{"compound": "hexagonal indium nitride", "system": "neutral indium-site vacancy, 36-atom cell", "method": "DFT-LDA", "remark": "doubtful: the moment doesn't fit the electron count, so bands are partly filled on this k-mesh", "total spin magnetic moment of the cell [μB]": 2.555, "maximum atom-resolved spin moment [μB]": 0.408}
{"compound": "HfTiO4 (hafnium titanate)", "space_group": "Cm", "system": "niobium on the titanium site (6-fold site), 16.7% Nb", "method": "GGA-PBEsol", "total spin magnetic moment of the cell [μB]": 1, "maximum atom-resolved spin moment [μB]": 0.266}
{"compound": "Zr3Ge3N8", "space_group": "R3", "system": "carbon on the nitrogen site (next to 3 Ge), 1 in 16", "method": "GGA-PBEsol", "total spin magnetic moment of the cell [μB]": 1, "maximum atom-resolved spin moment [μB]": 0.257}
{"compound": "D019 WCo3", "system": "vanadium on the tungsten site, 1 in 6", "method": "GGA-PBE", "total spin magnetic moment of the cell [μB]": 6.212, "maximum atom-resolved spin moment [μB]": 0.467}
{"compound": "CuPt-ordered InGaAs2", "space_group": "R3m", "system": "neutral Ga-on-As antisite (next to 1 Ga and 3 In), 28-atom cell", "method": "GGA-PBE", "remark": "doubtful", "total spin magnetic moment of the cell [μB]": 0.248, "maximum atom-resolved spin moment [μB]": 0.021}
{"compound": "NiPS3 (nickel phosphorus trisulfide)", "space_group": "C2/m", "system": "neutral nickel-on-sulfur antisite (site 2 of 2), 30-atom cell", "method": "r²SCAN+rVV10", "total spin magnetic moment of the cell [μB]": 0.001, "maximum atom-resolved spin moment [μB]": 1.357}
{"compound": "RhPt", "space_group": "R-3m", "system": "nickel on the platinum site, 12.5% Ni", "method": "GGA-PBEsol", "remark": "doubtful", "total spin magnetic moment of the cell [μB]": 1.258, "maximum atom-resolved spin moment [μB]": 0.591}
{"compound": "In2Ga2Se3Te", "space_group": "P3m1", "system": "neutral gallium-site vacancy (site 2 of 2), under -3% of biaxial strain in the (0001) plane (on the ordered crystal's own axes), 32-atom cell", "method": "PBE+D3(BJ)", "remark": "doubtful", "total spin magnetic moment of the cell [μB]": 0.087, "maximum atom-resolved spin moment [μB]": 0.012}
{"compound": "Mg3Cd3SeTe5", "space_group": "P3m1", "system": "neutral cadmium-on-tellurium antisite (site 1 of 5), 36-atom cell", "method": "r²SCAN", "remark": "doubtful: the moment doesn't fit the electron count, so bands are partly filled on this k-mesh", "total spin magnetic moment of the cell [μB]": 1.334, "maximum atom-resolved spin moment [μB]": 0.106}
{"compound": "AlBN2", "space_group": "P3m1", "system": "neutral N vacancy (next to 1 Al and 3 B), under -1% of biaxial strain in the (0001) plane, 36-atom cell", "method": "GGA-PBEsol", "remark": "doubtful: the moment doesn't fit the electron count, so bands are partly filled on this k-mesh", "total spin magnetic moment of the cell [μB]": 0.778, "maximum atom-resolved spin moment [μB]": 0.042}
{"compound": "ScInAlGaO6", "space_group": "R3", "system": "neutral gallium-site vacancy, 40-atom cell", "method": "GGA-PBEsol", "total spin magnetic moment of the cell [μB]": 2.999, "maximum atom-resolved spin moment [μB]": 0.415}
{"compound": "GeSi5N8", "space_group": "R-3m", "system": "neutral nitrogen-site vacancy (next to 4 Si), 28-atom cell", "method": "GGA-PBE", "remark": "doubtful: the moment doesn't fit the electron count, so bands are partly filled on this k-mesh", "total spin magnetic moment of the cell [μB]": 0.616, "maximum atom-resolved spin moment [μB]": 0.111}